GGA-PBEsol predicts that Ga₄NSb₃ in P4̄3m, no. 215 has a K0 of 65 GPa. PET-OMat-S (machine-learned potential) predicts that Pt₃Pd₃GeSi₂ in P6̄2m, no. 189 (+2.4% biaxial strain parallel to (0001)) has a volume of 15.3 A^3/atom. r²SCAN gives Ru₉Rh in P6̄m2, no. 187 (-3% (0001) biaxial strain, out-of-plane dimension fixed) an average DOS within approximately ±0.2 eV of the Fermi level of 0.749 states/eV per atom, an energy difference ΔE with respect to the unstrained lattice of 67.83 meV atom⁻¹ and an average in-plane normal stress (+ tensile, − compressive) of -28.88 GPa. SevenNet-0 (machine-learned potential) predicts that Li₂CS₃ in C2/m, no. 12 has a lowest optical phonon frequency at Γ (imaginary shown as negative) of -86.10 cm⁻¹. PET-OMat-S+D3(BJ) (machine-learned potential) predicts that AuInCl₄ in C2/m, no. 12 has a volume of 26.3 A^3/atom. r²SCAN predicts that PdSn₄ in Ccce, no. 68 (remark: doubtful) has an average DOS within approximately ±0.2 eV of the Fermi level of 0.317 states/eV per atom. GGA-PBE predicts that Si4Ge3Sn in Cm (+2.4% uniaxial strain along [010]) has a d_max from Ge to its first coordination shell of 2.610 Å and an average strain perpendicular to the loading direction of -0.478 %. GGA-PBE gives MgZnO₂ in R3m, no. 160 (-3% biaxial strain parallel to (0001)) (remark: without LO-TO splitting) a highest optical phonon frequency at Γ of 553 cm⁻¹. PET-OMat-S (machine-learned potential) predicts that In₂VCS in P6̄m2, no. 187 has a volume of 19.3 A^3/atom. LAK gives FeCoPdCu in Pmmm, no. 47 (+1.5% biaxial strain parallel to (001)) an average DOS within approximately ±0.2 eV of the Fermi level of 0.508 states/eV per atom, an average electron speed at the Fermi level of 4.175 10⁵ m/s, a spin polarization near EF of -59.61 % and a largest local magnetic moment (spin contribution) of 3.270 μB. r²SCAN gives CrMoO₅ in P4/n, no. 85 a largest local magnetic moment (spin contribution) of 2.290 μB. PET-MAD-S 1.6 (machine-learned potential) gives hafnium monosulfide in Fm3̄m, no. 225 an energy relative to the P6̄m2 phase of 381.6 meV atom⁻¹. r²SCAN gives NbMn in Cmmm, no. 65 an average DOS within approximately ±0.2 eV of the Fermi level of 1.060 states/eV per atom, an average electron speed at the Fermi level of 4.552 10⁵ m/s, a spin polarization near EF of -11.68 % and a largest local magnetic moment (spin contribution) of 2.610 μB. optB86b-vdW predicts that CsMo₂O₆ in Fd3̄m, no. 227 (remark: doubtful: it includes the strain energy of another functional's geometry) has a ΔHf of -2.23 eV atom⁻¹. rev-vdW-DF2 gives TaNb₂N₃ in P6̄m2, no. 187 a volume of 10.8 A^3/atom. r²SCAN gives Ag₃MnI₆O₁₈ in P1̄, no. 2 a net spin moment of 0.14 μB/atom.